Relaxed structures from a DFT study of Sc on Al's site at the threading mixed (a+c) dislocation in AlN (P63mc)

They can include metastable forms and reference structures, such as a clean host or a free molecule. Learned potentials proposed many of the starting structures, and made any amorphous part.

The defect in the dipole's cell (Al335N336Sc, charge +2), relaxed in r2SCAN:
672
Lattice="18.421 -18.8895 1.8583 18.7425 18.8895 -2.6399 0 0 9.9566" pbc="T T T"
N 21.321 8.982 -1.516
N 16.706 11.74 -1.477
N 22.891 11.658 -1.545
Al 27.494 7.273 -1.355
N 19.828 11.697 -1.43
N 15.284 14.502 -1.381
Al 25.938 9.872 -1.253
N 18.452 14.418 -1.262
N 21.544 14.378 -1.291
Al 13.503 9.931 -1.143
Al 26.085 4.604 -0.964
Al 15.118 7.197 -0.994
Al 24.443 7.22 -1.043
Al 22.876 9.878 -0.989
Al 24.457 12.529 -1.02
N 17.28 17.147 -0.992
N 20.366 17.097 -0.994
Al 18.268 7.211 -0.876
Al 21.376 7.204 -0.892
Al 16.659 9.914 -0.94
Al 19.789 9.894 -0.888
Al 15.138 12.643 -0.94
Al 16.845 4.513 -0.789
Al 19.971 4.519 -0.752
Al 23.053 4.524 -0.808
Al 18.298 12.596 -0.802
Al 21.402 12.571 -0.827
Al 31.569 0.942 -0.653
Al 34.506 0.972 -0.675
Al 27.907 2.025 -0.709
Al 18.689 1.82 -0.566
Al 21.777 1.821 -0.576
Al 24.856 1.855 -0.628
Al 16.943 15.322 -0.619
Al 20.057 15.281 -0.59
Al 29.557 -0.54 -0.485
Al 23.587 -0.88 -0.354
Al 26.648 -0.808 -0.35
N 32.047 4.788 -0.356
Al 18.888 18.004 -0.295
Al 25.459 -3.574 -0.084
Al 9.435 0.455 -0.078
N 30.401 -4.282 0.007
Al 6.541 0.777 0.044
Al 3.483 0.864 0.045
Sc 30.749 3.249 0.043
N 7.09 4.413 -0.021
Al 28.649 -3.494 0.149
Al 27.191 -6.26 0.205
Al 13.18 -3.673 0.23
N 8.838 7.098 0.306
Al 5.426 3.536 0.377
N 10.375 4.268 0.481
N 27.49 7.224 0.524
N 10.412 9.915 0.47
Al 30.362 -6.147 0.565
N 8.713 -4.656 0.629
Al 8.617 3.432 0.596
N 25.911 9.875 0.632
Al 11.768 -6.352 0.707
N 29.199 4.564 0.731
Al 7.196 6.205 0.698
N 11.971 7.113 0.66
N 7.171 -7.269 0.797
N 24.445 7.205 0.844
N 13.526 9.941 0.773
N 32.604 -1.597 0.879
N 26.111 4.553 0.913
N 15.135 7.189 0.919
N 22.86 9.885 0.903
N 24.411 12.559 0.868
Al 10.259 -8.991 0.989
Al 10.268 -3.856 0.993
N 13.687 4.408 0.969
Al 10.365 6.119 1.046
Al 29.083 6.453 0.999
N 18.282 7.206 1.028
N 21.384 7.198 1.004
N 16.669 9.921 0.967
N 19.786 9.903 1.011
N 15.154 12.669 0.969
Al 32.2 -3.443 1.087
N 16.869 4.493 1.119
N 19.995 4.504 1.149
N 23.076 4.507 1.086
Al 27.485 9.015 1.065
N 18.284 12.62 1.1
N 21.37 12.596 1.069
Al 8.742 -6.398 1.204
N 5.811 -4.572 1.161
N 34.487 1.015 1.223
N 31.421 1.327 1.227
N 27.938 1.936 1.164
Al 11.942 8.964 1.205
N 12.504 1.609 1.329
N 15.615 1.762 1.319
N 18.716 1.801 1.337
N 21.808 1.804 1.324
N 24.89 1.826 1.273
N 20.004 15.319 1.31
N 16.898 15.357 1.286
N 29.553 -0.585 1.38
Al 13.563 6.253 1.424
Al 26.007 6.351 1.372
Al 24.416 8.989 1.394
Al 13.523 11.769 1.369
N 7.782 -1.963 1.491
N 20.537 -0.905 1.548
N 23.617 -0.898 1.546
N 26.672 -0.842 1.546
Al 12.169 3.436 1.544
Al 27.631 3.708 1.529
Al 15.083 9.014 1.465
Al 22.909 11.655 1.543
N 4.708 -1.835 1.592
N 11.314 -1.333 1.627
N 14.356 -0.994 1.634
N 17.448 -0.916 1.574
Al 34.249 -0.824 1.58
Al 16.724 6.311 1.606
Al 19.851 6.311 1.65
Al 22.943 6.31 1.575
Al 18.228 9.009 1.588
Al 21.338 8.991 1.566
Al 16.695 11.719 1.592
Al 19.828 11.686 1.649
N 18.831 18.048 1.602
N 22.317 -14.389 1.697
N 19.211 -14.338 1.7
Al 7.374 -3.743 1.722
N 22.358 -3.617 1.749
Al 15.332 3.581 1.724
Al 24.633 3.638 1.694
N 33.332 3.75 1.748
Al 15.263 14.444 1.681
N 16.196 -14.258 1.817
N 19.256 -3.61 1.76
N 25.489 -3.596 1.825
Al 31.311 -0.581 1.801
N 9.409 0.487 1.785
Al 18.463 3.614 1.789
Al 21.564 3.613 1.778
Al 18.435 14.388 1.812
Al 21.533 14.356 1.792
Al 18.831 -17.987 1.921
N 20.931 -11.685 1.858
N 24.078 -11.737 1.927
N 17.842 -11.634 1.945
N 19.436 -8.986 1.948
N 22.553 -9.02 1.933
N 20.948 -6.314 1.878
N 24.073 -6.323 1.927
N 16.182 -3.628 1.863
N 6.548 0.818 1.934
N 3.495 0.895 1.944
Al 26.46 0.977 1.933
Al 29.521 1.265 1.906
N 30.115 4 1.912
N 17.853 -6.299 1.956
Al 4.382 -3.644 1.971
N 28.667 -3.491 2.045
Al 14.132 0.835 2.011
Al 17.205 0.9 1.998
Al 20.29 0.908 1.992
Al 23.376 0.917 1.97
Al 33.061 1.956 2.009
N 16.354 -8.959 2.112
N 25.698 -9.03 2.064
N 27.222 -6.268 2.115
N 13.154 -3.754 2.097
Al 17.269 17.11 2.084
Al 20.347 17.068 2.082
Al 20.733 -15.299 2.195
N 14.787 -11.56 2.196
N 14.784 -6.33 2.178
Al 19.024 -1.799 2.217
Al 22.105 -1.802 2.202
Al 25.188 -1.775 2.225
Al 28.267 -1.671 2.236
Al 11.17 0.524 2.172
Al 17.686 -15.257 2.259
Al 15.952 -1.819 2.284
Al 9.476 -1.476 2.327
Al 6.33 -1.016 2.269
Al 3.228 -0.926 2.32
N 5.439 3.572 2.285
Al 19.377 -12.576 2.429
Al 22.473 -12.618 2.414
N 13.275 -8.954 2.442
Al 20.821 -4.506 2.384
Al 23.939 -4.505 2.417
Al 12.899 -1.963 2.391
Al 14.765 -15.138 2.522
Al 20.986 -9.9 2.503
Al 19.411 -7.193 2.52
Al 22.511 -7.214 2.498
N 30.411 -6.137 2.487
Al 17.748 -4.497 2.453
N 8.625 3.435 2.485
Al 31.831 4.657 2.538
Al 16.325 -12.511 2.593
Al 17.908 -9.865 2.599
Al 24.107 -9.934 2.556
Al 25.649 -7.205 2.613
N 11.716 -6.334 2.585
Al 14.723 -4.539 2.65
Al 27.112 -4.434 2.576
Al 8.184 1.593 2.642
Al 5.101 1.742 2.644
Al 2.018 1.799 2.641
N 7.221 6.225 2.608
N 11.736 -11.579 2.668
Al 16.354 -7.184 2.684
Al 27.249 -9.953 2.757
N 10.139 -3.657 2.766
Al 14.858 -9.82 2.861
N 10.21 -8.987 2.868
Al 28.801 -7.131 2.878
N 28.982 6.383 2.866
N 27.432 8.983 2.948
Al 13.331 -12.419 3.005
Al 13.302 -7.185 3.005
N 32.161 -3.426 2.971
Al 7.094 4.374 3.042
N 10.421 6.123 2.969
N 8.687 -6.358 3.083
Al 11.701 -4.542 3.099
Al 30.431 -4.317 3.091
N 11.977 8.957 3.122
Al 11.801 -9.822 3.265
N 13.591 6.241 3.335
N 25.954 6.314 3.256
N 24.38 8.967 3.282
N 13.547 11.785 3.286
N 12.149 3.449 3.436
N 27.573 3.692 3.376
Al 8.809 7.083 3.367
N 15.1 9.016 3.376
N 22.892 11.658 3.433
Al 10.264 -7.231 3.454
N 34.196 -0.773 3.475
N 16.721 6.299 3.511
N 22.907 6.281 3.47
N 18.227 9.009 3.491
N 21.32 8.982 3.462
Al 10.383 9.902 3.532
N 16.707 11.739 3.5
N 19.828 11.699 3.549
N 7.273 -3.662 3.588
N 15.311 3.562 3.63
N 24.586 3.599 3.588
Al 10.427 4.296 3.569
Al 29.126 4.658 3.566
N 19.83 6.294 3.55
Al 27.495 7.261 3.631
N 15.288 14.5 3.595
Al 8.83 -4.616 3.746
N 31.274 -0.541 3.662
N 18.434 3.589 3.693
N 21.526 3.582 3.678
Al 11.952 7.119 3.72
Al 25.94 9.867 3.726
N 18.45 14.423 3.718
N 21.543 14.378 3.688
N 18.833 -17.951 3.822
N 26.457 0.961 3.838
N 29.554 1.385 3.785
Al 13.503 9.93 3.835
Al 7.221 -7.253 3.894
N 4.313 -3.6 3.863
N 14.106 0.801 3.907
N 17.173 0.867 3.898
N 20.255 0.875 3.893
N 23.346 0.883 3.872
N 33.002 2.012 3.876
Al 24.443 7.217 3.934
Al 32.627 -1.684 3.971
N 11.151 0.556 4.048
Al 13.663 4.449 4.03
Al 26.082 4.593 4.016
Al 15.118 7.197 3.984
Al 16.659 9.913 4.037
Al 22.877 9.877 3.989
Al 24.457 12.527 3.958
Al 15.14 12.641 4.035
N 20.364 17.099 3.985
N 17.271 17.161 3.99
N 20.727 -15.272 4.098
N 18.987 -1.833 4.116
N 22.075 -1.832 4.104
N 25.169 -1.802 4.126
N 28.252 -1.681 4.124
Al 18.268 7.212 4.102
Al 21.375 7.204 4.086
Al 19.789 9.895 4.09
N 17.629 -15.23 4.158
N 15.912 -1.859 4.18
N 9.42 -1.379 4.23
N 6.269 -0.964 4.172
N 3.166 -0.881 4.22
Al 16.844 4.513 4.189
Al 19.969 4.519 4.227
Al 23.048 4.524 4.172
Al 18.297 12.598 4.175
Al 21.402 12.571 4.151
N 19.36 -12.563 4.326
N 22.478 -12.595 4.316
Al 5.826 -4.595 4.258
N 17.705 -4.529 4.347
N 20.795 -4.528 4.285
N 23.93 -4.521 4.325
N 12.88 -2.018 4.27
Al 34.477 0.966 4.32
Al 31.395 1.237 4.3
Al 27.9 2.049 4.282
N 20.976 -9.895 4.403
N 19.384 -7.206 4.416
N 22.503 -7.219 4.403
Al 12.504 1.675 4.399
Al 15.596 1.792 4.394
Al 18.688 1.82 4.413
Al 21.775 1.82 4.402
Al 24.851 1.854 4.351
Al 16.938 15.329 4.358
Al 20.057 15.282 4.388
Al 17.365 -17.045 4.549
N 16.281 -12.516 4.484
N 17.876 -9.87 4.492
N 24.117 -9.926 4.464
N 25.663 -7.21 4.526
N 14.661 -4.578 4.534
N 27.125 -4.449 4.492
Al 29.553 -0.479 4.464
N 8.13 1.655 4.533
N 1.961 1.84 4.54
N 5.053 1.788 4.543
N 31.677 4.561 4.474
N 16.305 -7.207 4.573
Al 7.731 -2.038 4.59
Al 20.509 -0.89 4.625
Al 23.587 -0.881 4.624
Al 26.65 -0.81 4.626
N 27.278 -9.957 4.674
N 14.803 -9.849 4.75
Al 4.681 -1.868 4.67
Al 11.287 -1.209 4.721
Al 14.341 -0.95 4.71
Al 17.428 -0.892 4.652
Al 33.328 3.715 4.738
Al 18.886 18.006 4.683
Al 19.228 -14.372 4.786
Al 22.335 -14.417 4.772
N 28.838 -7.138 4.797
Al 19.238 -3.594 4.839
Al 22.331 -3.603 4.823
Al 16.184 -14.304 4.949
N 13.239 -12.448 4.88
Al 20.942 -11.699 4.937
N 13.241 -7.22 4.889
Al 16.179 -3.601 4.949
Al 25.458 -3.574 4.896
Al 9.434 0.455 4.9
Al 24.073 -11.751 4.995
Al 17.863 -11.656 5.028
Al 19.443 -8.987 5.029
Al 22.545 -9.019 5.008
Al 17.855 -6.289 5.041
Al 20.937 -6.305 4.956
Al 24.052 -6.312 5
N 11.617 -4.623 4.968
N 30.406 -4.284 4.989
Al 6.54 0.778 5.022
Al 3.48 0.865 5.024
N 7.086 4.413 4.957
N 11.741 -9.854 5.146
Al 25.677 -9.034 5.131
Al 28.653 -3.485 5.123
Al 16.376 -8.965 5.206
Al 27.192 -6.259 5.184
Al 13.179 -3.674 5.209
Al 14.827 -11.612 5.315
N 10.204 -7.267 5.333
Al 14.805 -6.307 5.274
N 8.836 7.098 5.284
Al 5.42 3.537 5.355
N 10.411 9.915 5.448
Al 13.318 -8.959 5.534
Al 30.362 -6.149 5.544
N 10.373 4.268 5.459
N 29.07 4.59 5.455
N 27.465 7.24 5.507
N 8.713 -4.658 5.607
Al 8.614 3.432 5.574
N 11.97 7.112 5.638
N 25.907 9.879 5.611
Al 11.767 -6.356 5.686
Al 7.193 6.204 5.676
Al 11.802 -11.568 5.799
N 7.172 -7.273 5.775
N 24.434 7.208 5.822
N 13.525 9.938 5.752
N 24.41 12.56 5.846
N 32.613 -1.602 5.876
Al 30.61 3.686 5.869
N 13.687 4.408 5.947
N 26.093 4.557 5.903
Al 29.048 6.399 5.908
N 15.135 7.187 5.897
N 16.67 9.917 5.944
N 22.858 9.887 5.881
N 15.158 12.655 5.945
Al 10.257 -8.997 5.968
Al 10.268 -3.858 5.971
Al 10.364 6.118 6.024
N 18.281 7.204 6.006
N 21.38 7.199 5.982
Al 27.482 9.017 6.046
N 19.785 9.903 5.989
N 21.37 12.596 6.048
N 5.811 -4.574 6.139
Al 32.198 -3.458 6.051
N 16.868 4.492 6.097
N 19.992 4.504 6.127
N 23.068 4.508 6.066
N 18.283 12.619 6.078
Al 8.741 -6.4 6.183
N 34.438 1.044 6.233
N 31.32 1.546 6.181
N 24.885 1.828 6.249
N 27.952 1.969 6.19
Al 11.941 8.963 6.183
N 29.537 -0.519 6.344
N 12.504 1.608 6.307
N 15.614 1.761 6.298
N 18.715 1.801 6.315
N 21.806 1.803 6.303
Al 25.996 6.359 6.347
Al 13.523 11.765 6.346
N 20.003 15.319 6.289
N 16.895 15.356 6.264
N 17.296 -17.005 6.448
Al 13.562 6.252 6.402
Al 15.083 9.013 6.443
Al 24.414 8.992 6.371
N 7.782 -1.964 6.469
N 20.536 -0.907 6.526
N 23.617 -0.898 6.524
N 26.67 -0.837 6.519
Al 12.169 3.435 6.523
Al 27.654 3.763 6.479
Al 21.337 8.991 6.544
Al 22.908 11.656 6.522
N 4.707 -1.836 6.571
N 11.314 -1.334 6.605
N 14.355 -0.995 6.612
N 17.448 -0.917 6.553
Al 34.243 -0.805 6.572
N 33.319 3.839 6.647
Al 16.723 6.31 6.584
Al 19.849 6.311 6.628
Al 22.938 6.31 6.554
Al 18.228 9.007 6.566
Al 16.698 11.712 6.571
Al 19.828 11.685 6.627
N 18.831 18.048 6.582
N 22.305 -14.39 6.676
N 19.177 -14.343 6.681
Al 7.374 -3.744 6.7
N 19.254 -3.613 6.738
N 22.357 -3.618 6.728
Al 31.294 -0.589 6.704
Al 15.331 3.58 6.702
Al 24.625 3.637 6.67
Al 15.27 14.42 6.658
N 16.109 -14.274 6.823
N 20.921 -11.688 6.836
N 16.181 -3.631 6.842
N 25.49 -3.593 6.804
N 9.408 0.486 6.764
Al 18.462 3.613 6.767
Al 21.56 3.612 6.757
Al 18.436 14.386 6.79
Al 21.533 14.356 6.771
Al 18.823 -17.985 6.901
N 24.075 -11.738 6.905
N 17.818 -11.646 6.921
N 19.428 -8.991 6.926
N 22.55 -9.021 6.912
N 17.847 -6.307 6.935
N 20.946 -6.317 6.857
N 24.073 -6.323 6.905
Al 4.382 -3.644 6.949
N 6.547 0.817 6.912
N 3.492 0.894 6.923
Al 23.375 0.916 6.948
Al 26.46 0.984 6.897
N 25.697 -9.03 7.042
N 28.673 -3.475 7.016
Al 14.132 0.834 6.99
Al 17.204 0.899 6.977
Al 20.289 0.906 6.97
Al 29.539 1.299 6.953
Al 33.005 2.056 6.976
N 16.337 -8.981 7.095
N 27.224 -6.264 7.093
N 13.153 -3.755 7.076
Al 17.272 17.106 7.064
Al 20.348 17.067 7.061
Al 17.634 -15.26 7.239
Al 20.715 -15.298 7.171
N 14.739 -11.628 7.196
N 14.781 -6.335 7.157
Al 19.023 -1.801 7.195
Al 22.105 -1.803 7.18
Al 25.189 -1.772 7.203
Al 28.268 -1.652 7.2
Al 6.33 -1.017 7.248
Al 11.17 0.524 7.151
Al 15.951 -1.82 7.262
Al 9.477 -1.478 7.305
Al 3.227 -0.927 7.298
N 5.44 3.571 7.261
Al 19.363 -12.58 7.405
Al 22.467 -12.618 7.391
N 13.265 -8.965 7.416
Al 17.746 -4.502 7.431
Al 20.821 -4.507 7.363
Al 23.94 -4.504 7.395
Al 12.899 -1.964 7.37
Al 20.982 -9.902 7.481
Al 24.105 -9.934 7.534
Al 19.409 -7.197 7.498
Al 22.51 -7.214 7.477
N 30.41 -6.141 7.465
N 8.625 3.434 7.462
Al 16.307 -12.53 7.583
Al 17.899 -9.874 7.578
Al 25.65 -7.203 7.591
N 11.716 -6.337 7.564
Al 14.722 -4.542 7.628
Al 27.117 -4.426 7.551
Al 8.183 1.593 7.62
Al 5.1 1.742 7.622
Al 2.015 1.801 7.617
N 7.222 6.225 7.586
N 11.724 -11.584 7.662
Al 27.248 -9.953 7.736
Al 16.347 -7.196 7.662
N 10.14 -3.658 7.744
N 30.489 3.771 7.711
Al 14.833 -9.852 7.836
N 10.209 -8.99 7.848
Al 32.049 4.738 7.781
N 28.976 6.414 7.802
Al 13.261 -12.532 7.94
Al 28.801 -7.132 7.857
N 32.174 -3.469 7.936
N 10.421 6.123 7.947
N 27.431 8.994 7.931
Al 13.3 -7.193 7.983
Al 7.095 4.373 8.019
N 8.686 -6.358 8.061
Al 11.701 -4.544 8.077
Al 30.435 -4.323 8.068
N 11.977 8.957 8.1
N 25.956 6.322 8.234
Al 11.798 -9.832 8.252
N 13.591 6.241 8.313
Al 8.809 7.083 8.345
N 24.38 8.97 8.261
N 13.546 11.786 8.263
Al 10.263 -7.233 8.431
N 12.149 3.449 8.415
N 27.634 3.744 8.405
N 22.91 6.282 8.449
N 15.1 9.016 8.354
N 34.19 -0.773 8.463
Al 10.428 4.296 8.548
Al 29.143 4.743 8.479
N 16.722 6.299 8.489
N 19.831 6.294 8.529
N 18.226 9.009 8.47
Al 10.384 9.902 8.51
N 7.273 -3.662 8.566
N 31.261 -0.673 8.557
N 15.312 3.562 8.609
N 24.598 3.6 8.564
Al 8.831 -4.616 8.724
N 18.435 3.589 8.671
N 21.53 3.582 8.657
Al 11.953 7.119 8.698
N 18.823 -17.95 8.802
N 4.312 -3.6 8.841
N 26.461 0.965 8.796
Al 7.22 -7.25 8.872
Al 32.643 -1.766 8.916
N 14.106 0.802 8.885
N 17.173 0.867 8.876
N 20.256 0.876 8.871
N 23.349 0.885 8.851
N 29.632 1.337 8.872
N 32.978 2.052 8.883
N 11.151 0.556 9.026
Al 13.664 4.45 9.008
N 20.729 -15.271 9.073
N 17.64 -15.228 9.132
N 18.987 -1.832 9.094
N 22.075 -1.831 9.082
N 25.168 -1.799 9.105
N 28.235 -1.688 9.092
Al 5.826 -4.594 9.236
N 12.881 -2.017 9.248
N 15.913 -1.857 9.158
N 9.421 -1.379 9.208
N 6.269 -0.964 9.15
N 3.166 -0.881 9.198
N 19.363 -12.56 9.301
N 22.48 -12.595 9.294
N 17.707 -4.526 9.325
N 20.796 -4.527 9.263
N 23.931 -4.52 9.303
N 20.978 -9.894 9.38
N 24.117 -9.926 9.442
N 19.386 -7.203 9.394
N 22.504 -7.218 9.381
Al 12.504 1.675 9.377
Al 15.596 1.792 9.372
Al 17.354 -17.037 9.521
N 16.296 -12.497 9.467
N 17.881 -9.864 9.47
N 16.308 -7.201 9.549
N 25.663 -7.21 9.504
N 14.662 -4.575 9.512
N 27.124 -4.451 9.468
N 8.131 1.655 9.511
N 1.966 1.841 9.517
N 5.054 1.788 9.521
Al 7.731 -2.038 9.568
Al 4.681 -1.868 9.648
Al 17.429 -0.891 9.63
Al 20.509 -0.889 9.603
Al 22.337 -14.417 9.749
N 27.278 -9.957 9.652
N 14.806 -9.829 9.716
Al 11.287 -1.209 9.699
Al 14.342 -0.949 9.688
Al 19.237 -14.369 9.76
N 13.249 -12.444 9.819
N 28.838 -7.138 9.776
Al 19.239 -3.593 9.816
Al 22.331 -3.602 9.801
Al 16.204 -14.292 9.884
Al 20.946 -11.698 9.914
N 13.242 -7.215 9.866
Al 20.938 -6.303 9.934
N 11.617 -4.621 9.946
Al 16.18 -3.6 9.926
Al 24.074 -11.751 9.973
Al 17.875 -11.647 10.011
Al 19.447 -8.983 10.007
Al 22.547 -9.019 9.986
Al 17.857 -6.285 10.018
Al 24.052 -6.312 9.978
N 11.748 -9.843 10.13
Al 25.677 -9.034 10.109
Al 16.381 -8.956 10.179
Al 14.834 -11.585 10.267
N 10.204 -7.263 10.31
Al 14.807 -6.303 10.25
Al 13.325 -8.951 10.515
Al 11.814 -11.566 10.747
N 17.31 -16.995 11.418
